Calculated properties

r²SCAN+rVV10 predicts that a shorted MIM structure with TiC(001) plates and a (001)-oriented P4mm PbZr₀.₅Ti₀.₅O₃ insulator (16 cation planes thick, ending in (Zr,Ti)O2 below and PbO above, ordered alloy, rock-salt TiC strained to fit the film, abrupt single-domain model, polarized toward the top interface) (remark: the same calculation in HSE06 missed its lab check; the electrode is strained by up to 7.7%; carriers spilled into the film in r2SCAN+rVV10, so barriers and fields reflect a pinned band edge, not the interface) has an electron barrier (interface that the polarization points away from) of 0.97 eV, an electron barrier (interface that the polarization points toward) of -0.20 eV, a hole barrier (interface that the polarization points away from) of 1.85 eV and a hole barrier (interface that the polarization points toward) of 3.02 eV.

spin-polarized r²SCAN+rVV10 on geometries relaxed without spin predicts that a short-circuited metal-insulator-metal stack (metal: Mo(110), insulator: wurtzite Al₀.₆₇Sc₀.₃₃N(0001)) (8 cation planes thick, ordered alloy with zigzag chains of the rarer cation, bcc Mo strained to fit the film, single domain, with Ti in place of the metal of the electrode's first plane at its top interface, polarized toward the top interface) (remark: the same calculation in HSE06 missed its lab check; an interface reacted) has an electron barrier (interface that the polarization points away from) of 1.06 eV, an electron barrier (interface that the polarization points toward) of 0.85 eV, a hole barrier (interface that the polarization points away from) of 2.24 eV and a hole barrier (interface that the polarization points toward) of 2.45 eV.

r²SCAN+rVV10 predicts that a w-AlN(0001) parallel-plate capacitor (TiC(110) plates, shorted, V = 0) (8 cation planes thick, rock-salt TiC strained to fit the film, single domain) (remark: the same calculation in HSE06 missed its lab check; an electrode reconstructed; an interface reacted) has an electron barrier (interface that the polarization points away from) of 2.64 eV, an electron barrier (interface that the polarization points toward) of 2.22 eV, a hole barrier (interface that the polarization points away from) of 2.27 eV and a hole barrier (interface that the polarization points toward) of 2.69 eV.

HSE06 band edges on the r²SCAN+rVV10 line-up gives WZ AlN(0001) between (0001)-oriented ruthenium plates with no voltage across them (8 cation planes thick, hcp Ru strained to fit the film, abrupt single-domain model, with 1/3 H added for each outermost cation at its top interface, polarized away from the top interface) (remark: this method missed its lab check; sensitive to the k-mesh) an electron barrier (interface that the polarization points away from) of 3.20 eV, an electron barrier (interface that the polarization points toward) of 3.30 eV, a hole barrier (interface that the polarization points away from) of 2.48 eV and a hole barrier (interface that the polarization points toward) of 2.37 eV.

spin-polarized r²SCAN+rVV10 on geometries relaxed without spin predicts that a shorted capacitor of polar (Pca21) Hf0.5Zr0.5O2 (001) on Ti-ended TiN(111) and under Al(111) (8 cation planes thick, ordered alloy, rock-salt TiN and fcc Al strained to fit the film, abrupt single-domain model, polarization counted from cubic fluorite, polarized toward the top interface) (remark: the same calculation in HSE06 missed its lab check; the top electrode is strained by up to 6.9%; an electrode reconstructed) has an electron barrier (interface that the polarization points away from) of 1.02 eV, an electron barrier (interface that the polarization points toward) of 1.73 eV, a hole barrier (interface that the polarization points away from) of 3.60 eV and a hole barrier (interface that the polarization points toward) of 2.89 eV.

PBEsol with a finer k-mesh on r²SCAN+rVV10 geometries predicts that a short-circuited CoSi₂(001)/Hf₀.₅Zr₀.₅O₂(001)/CoSi₂(001) capacitor with a ferroelectric Pca2_1 film and Si-terminated electrodes (8 cation planes thick, ordered alloy, fluorite-type CoSi2 strained to fit the film, abrupt single-domain model, polarization counted from cubic fluorite, with 1/2 O removed and 1/2 N added for each outermost cation at its top interface, polarized toward the top interface) (remark: the same calculation in HSE06 missed its lab check; the electrode is strained by up to 5.1%) has an electron barrier (interface that the polarization points away from) of 1.34 eV, an electron barrier (interface that the polarization points toward) of 1.79 eV, a hole barrier (interface that the polarization points away from) of 2.68 eV and a hole barrier (interface that the polarization points toward) of 2.23 eV.

PBEsol on r²SCAN+rVV10 geometries gives the TaN/o-Hf₀.₅Zr₀.₅O₂/TaN stack in short circuit ((001)-oriented Pca2_1 film, Ta-terminated (111) electrodes) (8 cation planes thick, ordered alloy, rock-salt TaN strained to fit the film, abrupt single-domain model, polarization counted from cubic fluorite, with 1/2 O added and 1/2 H added for each outermost cation at its top interface, polarized toward the top interface) (remark: the same calculation in HSE06 missed its lab check; an electrode reconstructed) an electron barrier (interface that the polarization points away from) of 0.81 eV, an electron barrier (interface that the polarization points toward) of 1.11 eV, a hole barrier (interface that the polarization points away from) of 3.23 eV and a hole barrier (interface that the polarization points toward) of 2.93 eV.

PBEsol with a finer k-mesh on r²SCAN+rVV10 geometries gives a shorted MIM structure with VN(001) plates and a (001)-oriented P4mm KNbO₃ insulator (16 cation planes thick, ending in NbO2 below and KO above, rock-salt VN strained to fit the film, started as one domain, polarized away from the top interface) (remark: the same calculation in HSE06 missed its lab check; sensitive to the k-mesh; carriers spilled into the film in r2SCAN+rVV10, so barriers and fields reflect a pinned band edge, not the interface) an electron barrier (interface that the polarization points away from) of -0.45 eV, an electron barrier (interface that the polarization points toward) of -0.18 eV, a hole barrier (interface that the polarization points away from) of 2.01 eV and a hole barrier (interface that the polarization points toward) of 1.73 eV.

TASK on r²SCAN+rVV10 geometries predicts that the HfN/o-HfO₂/HfN stack in short circuit ((001)-oriented Pca2_1 film, N-terminated (111) electrodes) (8 cation planes thick, rock-salt HfN strained to fit the film, abrupt single-domain model, polarization counted from cubic fluorite) (remark: the same calculation in HSE06 missed its lab check; the electrode is strained by up to 5.8%; an electrode reconstructed) has an electron barrier (interface that the polarization points away from) of 2.73 eV, an electron barrier (interface that the polarization points toward) of 2.98 eV, a hole barrier (interface that the polarization points away from) of 3.18 eV and a hole barrier (interface that the polarization points toward) of 2.93 eV.

PBEsol with a finer k-mesh on r²SCAN+rVV10 geometries gives a shorted MIM structure with TiN(001) plates and a (001)-oriented P4mm PbZr₀.₅Ti₀.₅O₃ insulator (17 cation planes thick, ending in (Zr,Ti)O2, ordered alloy, rock-salt TiN strained to fit the film, abrupt single-domain model) (remark: the same calculation in HSE06 missed its lab check; the electrode is strained by up to 5.5%; carriers spilled into the film in r2SCAN+rVV10, so barriers and fields reflect a pinned band edge, not the interface) an electron barrier (interface that the polarization points away from) of 0.25 eV, an electron barrier (interface that the polarization points toward) of -0.26 eV, a hole barrier (interface that the polarization points away from) of 2.14 eV and a hole barrier (interface that the polarization points toward) of 2.65 eV.

TASK on r²SCAN+rVV10 geometries predicts that the TiN/o-Hf₀.₅Zr₀.₅O₂/TiN stack in short circuit ((001)-oriented Pca2_1 film, Ti-terminated (111) electrodes) (8 cation planes thick, ordered alloy, rock-salt TiN strained to fit the film, single domain, polarization counted from cubic fluorite, with Al in place of all the outermost cations and 1/2 O removed for each outermost cation at its top interface, polarized toward the top interface) (remark: the same calculation in HSE06 missed its lab check; an interface reacted) has an electron barrier (interface that the polarization points away from) of 1.11 eV, an electron barrier (interface that the polarization points toward) of 0.66 eV, a hole barrier (interface that the polarization points away from) of 4.21 eV and a hole barrier (interface that the polarization points toward) of 4.67 eV.

PBEsol with a finer k-mesh on r²SCAN+rVV10 geometries gives a shorted capacitor of polar (Pca21) Hf0.5Zr0.5O2 (001) on Ti-ended TiN(111) and under Mo(110) (8 cation planes thick, ordered alloy, rock-salt TiN and bcc Mo strained to fit the film, abrupt single-domain model, polarization counted from cubic fluorite, polarized toward the top interface) (remark: the same calculation in HSE06 missed its lab check) an electron barrier (interface that the polarization points away from) of 0.83 eV, an electron barrier (interface that the polarization points toward) of 1.40 eV, a hole barrier (interface that the polarization points away from) of 3.22 eV and a hole barrier (interface that the polarization points toward) of 2.64 eV.

spin-polarized r²SCAN+rVV10 on geometries relaxed without spin gives the TiN/o-ZrO₂/TiN stack in short circuit ((001)-oriented Pca2_1 film, Ti-terminated (111) electrodes) (8 cation planes thick, rock-salt TiN strained to fit the film, abrupt single-domain model, polarization counted from cubic fluorite, with 1/2 F added for each outermost cation at its top interface, polarized away from the top interface) (remark: the same calculation in HSE06 missed its lab check; a band edge is near the Fermi level in r2SCAN+rVV10, so carriers may spill into the film; electrons in the film probably pin an interface's barrier) an electron barrier (interface that the polarization points away from) of 0.75 eV, an electron barrier (interface that the polarization points toward) of 0.25 eV, a hole barrier (interface that the polarization points away from) of 3.68 eV and a hole barrier (interface that the polarization points toward) of 4.19 eV.

PBEsol on r²SCAN+rVV10 geometries predicts that a slab of Pca2_1 Hf₀.₅Zr₀.₅O₂(111) in contact on both sides with the (111) surface of short-circuited rhodium electrodes (6 cation planes thick, ordered alloy, fcc Rh strained to fit the film, abrupt single-domain model, polarization counted from cubic fluorite, with 1/2 O added and 1/2 H added for each outermost cation at its top interface, polarized away from the top interface) (remark: the same calculation in HSE06 missed its lab check) has an electron barrier (interface that the polarization points away from) of 2.00 eV, an electron barrier (interface that the polarization points toward) of 1.93 eV, a hole barrier (interface that the polarization points away from) of 2.04 eV and a hole barrier (interface that the polarization points toward) of 2.11 eV.

PBEsol with a finer k-mesh on r²SCAN+rVV10 geometries gives the RuO₂/o-Hf₀.₅Zr₀.₅O₂/RuO₂ stack in short circuit ((001)-oriented Pca2_1 film, O-terminated (100) electrodes) (8 cation planes thick, ordered alloy, rutile RuO2 strained to fit the film, abrupt single-domain model, polarization counted from cubic fluorite, with 1 O added for each outermost cation at its top interface, polarized away from the top interface) (remark: the same calculation in HSE06 missed its lab check; sensitive to spin) an electron barrier (interface that the polarization points away from) of 3.40 eV, an electron barrier (interface that the polarization points toward) of 1.74 eV, a hole barrier (interface that the polarization points away from) of 0.64 eV and a hole barrier (interface that the polarization points toward) of 2.30 eV.

TASK on r²SCAN+rVV10 geometries predicts that a short-circuited metal-insulator-metal stack (metal: Pt(111), insulator: wurtzite Al₀.₈₆B₀.₁₄N(0001)) (8 cation planes thick, ordered alloy with zigzag chains of the rarer cation, fcc Pt strained to fit the film, abrupt single-domain model) (remark: the same calculation in HSE06 missed its lab check; an electrode reconstructed) has an electron barrier (interface that the polarization points away from) of 4.72 eV, an electron barrier (interface that the polarization points toward) of 4.68 eV, a hole barrier (interface that the polarization points away from) of 1.44 eV and a hole barrier (interface that the polarization points toward) of 1.48 eV.

PBEsol with a finer k-mesh on r²SCAN+rVV10 geometries predicts that a wurtzite-phase Zn₀.₆₇Mg₀.₃₃O (0001) layer between two grounded N-terminated WN (0001) contacts (8 cation planes thick, ordered alloy with zigzag chains of the rarer cation, NiAs-type WN strained to fit the film, abrupt single-domain model) (remark: the same calculation in HSE06 missed its lab check; an electrode reconstructed; carriers spilled into the film in r2SCAN+rVV10, so barriers and fields reflect a pinned band edge, not the interface) has an electron barrier (interface that the polarization points away from) of 1.75 eV, an electron barrier (interface that the polarization points toward) of 1.16 eV, a hole barrier (interface that the polarization points away from) of -0.10 eV and a hole barrier (interface that the polarization points toward) of 0.49 eV.

TASK on r²SCAN+rVV10 geometries gives a shorted capacitor of polar (Pca21) HfO2 (001) between Mo(110) electrodes (8 cation planes thick, bcc Mo strained to fit the film, abrupt single-domain model, polarization counted from cubic fluorite, with 1 O removed for each outermost cation at its top interface, polarized away from the top interface) (remark: the same calculation in HSE06 missed its lab check) an electron barrier (interface that the polarization points away from) of 2.09 eV, an electron barrier (interface that the polarization points toward) of 2.88 eV, a hole barrier (interface that the polarization points away from) of 3.79 eV and a hole barrier (interface that the polarization points toward) of 3.00 eV.

r²SCAN+rVV10 gives a short-circuited metal-insulator-metal stack (metal: Pt(111), insulator: wurtzite Al₀.₆₇Sc₀.₃₃N(0001)) (8 cation planes thick, ordered alloy with zigzag chains of the rarer cation, fcc Pt strained to fit the film, abrupt single-domain model, with Hf in place of all the outermost cations at its top interface, polarized away from the top interface) (remark: the same calculation in HSE06 missed its lab check) an electron barrier (interface that the polarization points away from) of 2.53 eV, an electron barrier (interface that the polarization points toward) of 1.94 eV, a hole barrier (interface that the polarization points away from) of 0.47 eV and a hole barrier (interface that the polarization points toward) of 1.06 eV.

TASK on r²SCAN+rVV10 geometries predicts that a shorted capacitor of tetragonal (P42/nmc) Hf0.5Zr0.5O2 (100) between O-ended IrO2(100) electrodes (8 cation planes thick, ordered alloy, clamped to the polar phase's lattice, pseudocubic indices, fourfold axis in the plane along the polar phase's long axis, rutile IrO2 strained to fit the film, abrupt single-domain model) (remark: the same calculation in HSE06 missed its lab check; an electrode reconstructed) has an electron barrier (mean of both interfaces) of 3.16 eV and a hole barrier (mean of both interfaces) of 2.27 eV.

spin-polarized r²SCAN+rVV10 on geometries relaxed without spin predicts that a wurtzite-phase Al₀.₈₆Sc₀.₁₄N (0001) layer between two grounded W-terminated WN (0001) contacts (8 cation planes thick, ordered alloy with zigzag chains of the rarer cation, NiAs-type WN strained to fit the film, abrupt single-domain model) (remark: the same calculation in HSE06 missed its lab check) has an electron barrier (interface that the polarization points away from) of 1.36 eV, an electron barrier (interface that the polarization points toward) of 2.11 eV, a hole barrier (interface that the polarization points away from) of 2.57 eV and a hole barrier (interface that the polarization points toward) of 1.82 eV.

PBEsol on r²SCAN+rVV10 geometries predicts that the Ni(001)/P4mm-PbZr₀.₅Ti₀.₅O₃(001)/Ni(001) junction in short circuit (16 cation planes thick, ending in (Zr,Ti)O2 below and PbO above, ordered alloy, fcc Ni strained to fit the film, single domain, polarized away from the top interface) (remark: the same calculation in HSE06 missed its lab check; an interface reacted; carriers spilled into the film in r2SCAN+rVV10, so barriers and fields reflect a pinned band edge, not the interface) has an electron barrier (interface that the polarization points away from) of 0.97 eV, an electron barrier (interface that the polarization points toward) of -0.21 eV, a hole barrier (interface that the polarization points away from) of 1.44 eV and a hole barrier (interface that the polarization points toward) of 2.61 eV.

r²SCAN+rVV10 predicts that a slab of Pca2_1 ZrO₂(111) in contact on both sides with the (111) surface of short-circuited silver electrodes (6 cation planes thick, fcc Ag strained to fit the film, abrupt single-domain model, polarization counted from cubic fluorite) (remark: the same calculation in HSE06 missed its lab check; the electrode is strained by up to 6.2%) has an electron barrier (interface that the polarization points away from) of 1.64 eV, an electron barrier (interface that the polarization points toward) of 1.16 eV, a hole barrier (interface that the polarization points away from) of 2.77 eV and a hole barrier (interface that the polarization points toward) of 3.25 eV.

HSE06 band edges on the r²SCAN+rVV10 line-up gives the Pt(001)/P4mm-BaTiO₃(001)/Pt(001) junction in short circuit (17 cation planes thick, ending in TiO2, fcc Pt strained to fit the film, abrupt single-domain model, with Hf in place of all the outermost cations at its top interface, polarized toward the top interface, reached by spontaneous reversal from the opposite polarity) (remark: this method missed its lab check) an electron barrier (interface that the polarization points away from) of 0.78 eV, an electron barrier (interface that the polarization points toward) of 0.98 eV, a hole barrier (interface that the polarization points away from) of 2.56 eV and a hole barrier (interface that the polarization points toward) of 2.35 eV.

LDA on r²SCAN+rVV10 geometries predicts that a t-phase (P42/nmc) HfO₂(100) capacitor with shorted top and bottom Ru(0001) electrodes (8 cation planes thick, clamped to the polar phase's lattice, pseudocubic indices, fourfold axis in the plane along the polar phase's long axis, hcp Ru strained to fit the film, abrupt single-domain model) (remark: the same calculation in HSE06 missed its lab check; the electrode is strained by up to 6.4%; the film's middle turned polar) has an electron barrier (mean of both interfaces) of 1.87 eV and a hole barrier (mean of both interfaces) of 2.37 eV.

spin-polarized r²SCAN+rVV10 on geometries relaxed without spin predicts that the Pd(001)/P4mm-PbZr₀.₅Ti₀.₅O₃(001)/Pd(001) junction in short circuit (16 cation planes thick, ending in (Zr,Ti)O2 below and PbO above, ordered alloy, fcc Pd strained to fit the film, single domain, polarized toward the top interface) (remark: the same calculation in HSE06 missed its lab check; sensitive to the k-mesh; sensitive to spin) has an electron barrier (interface that the polarization points away from) of 1.88 eV, an electron barrier (interface that the polarization points toward) of 2.02 eV, a hole barrier (interface that the polarization points away from) of 0.92 eV and a hole barrier (interface that the polarization points toward) of 0.78 eV.

LDA on r²SCAN+rVV10 geometries predicts that a shorted capacitor of polar (Pca21) Hf0.5Zr0.5O2 (111) between Re(0001) electrodes (6 cation planes thick, ordered alloy, hcp Re strained to fit the film, abrupt single-domain model, polarization counted from cubic fluorite) (remark: the same calculation in HSE06 missed its lab check) has an electron barrier (interface that the polarization points away from) of 1.35 eV, an electron barrier (interface that the polarization points toward) of 1.49 eV, a hole barrier (interface that the polarization points away from) of 2.62 eV and a hole barrier (interface that the polarization points toward) of 2.48 eV.

TASK on r²SCAN+rVV10 geometries predicts that a short-circuited capacitor of tetragonal P4mm KNbO₃(001) with Rh-terminated RhAl(001) electrodes (16 cation planes thick, ending in NbO2 below and KO above, CsCl-type RhAl strained to fit the film, abrupt single-domain model, polarized toward the top interface, reached by spontaneous reversal from the opposite polarity) (remark: the same calculation in HSE06 missed its lab check; the electrode is strained by up to 5.6%; sensitive to the k-mesh; carriers spilled into the film in r2SCAN+rVV10, so barriers and fields reflect a pinned band edge, not the interface) has an electron barrier (interface that the polarization points away from) of 0.13 eV, an electron barrier (interface that the polarization points toward) of -0.18 eV, a hole barrier (interface that the polarization points away from) of 2.31 eV and a hole barrier (interface that the polarization points toward) of 2.62 eV.

PBEsol on r²SCAN+rVV10 geometries gives a shorted capacitor of wurtzite Zn0.67Mg0.33O (0001) between Ti-ended TiB2(0001) electrodes (8 cation planes thick, ordered alloy with zigzag chains of the rarer cation, AlB2-type TiB2 strained to fit the film, single domain) (remark: the same calculation in HSE06 missed its lab check; the electrode is strained by up to 7.3%; an interface reacted; carriers spilled into the film in r2SCAN+rVV10, so barriers and fields reflect a pinned band edge, not the interface) an electron barrier (interface that the polarization points away from) of -1.21 eV, an electron barrier (interface that the polarization points toward) of 0.14 eV, a hole barrier (interface that the polarization points away from) of 2.80 eV and a hole barrier (interface that the polarization points toward) of 1.45 eV.

HSE06 band edges on the r²SCAN+rVV10 line-up predicts that (0001)-oriented wurtzite Al₀.₆₇Sc₀.₃₃N between short-circuited titanium-terminated TiN(111) electrodes (8 cation planes thick, ordered alloy with zigzag chains of the rarer cation, rock-salt TiN strained to fit the film, abrupt single-domain model, with Nb in place of the metal of the electrode's first plane at its top interface, polarized toward the top interface) (remark: this method missed its lab check; the electrode is strained by up to 5.6%) has an electron barrier (interface that the polarization points away from) of 1.03 eV, an electron barrier (interface that the polarization points toward) of 1.97 eV, a hole barrier (interface that the polarization points away from) of 3.26 eV and a hole barrier (interface that the polarization points toward) of 2.31 eV.

PBEsol with a finer k-mesh on r²SCAN+rVV10 geometries gives a Pt(110)/m-Hf₀.₅Zr₀.₅O₂(001) (P21/c)/Pt(110) capacitor under short-circuit boundary conditions (8 cation planes thick, ordered alloy, clamped to the polar phase's lattice, twofold axis a along the polar phase's long axis, fcc Pt strained to fit the film, abrupt single-domain model) (remark: the same calculation in HSE06 missed its lab check; the electrode is strained by up to 5.7%; an electrode reconstructed) an electron barrier (mean of both interfaces) of 1.67 eV and a hole barrier (mean of both interfaces) of 2.12 eV.

PBEsol with a finer k-mesh on r²SCAN+rVV10 geometries gives a shorted capacitor of tetragonal (P4mm) KNbO3 (001) between Ir(001) electrodes (16 cation planes thick, ending in NbO2 below and KO above, fcc Ir strained to fit the film, abrupt single-domain model, polarized toward the top interface) (remark: the same calculation in HSE06 missed its lab check; sensitive to the k-mesh; a band edge is near the Fermi level in r2SCAN+rVV10, so carriers may spill into the film) an electron barrier (interface that the polarization points away from) of 0.12 eV, an electron barrier (interface that the polarization points toward) of -0.02 eV, a hole barrier (interface that the polarization points away from) of 1.43 eV and a hole barrier (interface that the polarization points toward) of 1.57 eV.